Calculated properties

r²SCAN predicts that tetragonal InZn2AgS4 in I-4 (temperature: 300) has a max. principal κL (300 K, BTE, r2SCAN) of 4.22 W/(m K), a direction-averaged phonon thermal conductivity of the isotopically pure crystal at 300 K from the Boltzmann transport equation with r2SCAN of 3.95 W/(m K), a τ_4ph⁻¹/τ_tot⁻¹ for heat-carrying modes (r2SCAN-BTE, T = 300 K) of 27.1 %, a Λ at κ_cum/κL = 0.5 (r2SCAN phonon BTE, 300 K) of 89.1 nm, a κph,a (300 K, r2SCAN BTE) of 4.22 W/(m K) and a BTE-calculated b-direction phonon thermal conductivity κph at 300 K in r2SCAN of 4.22 W/(m K).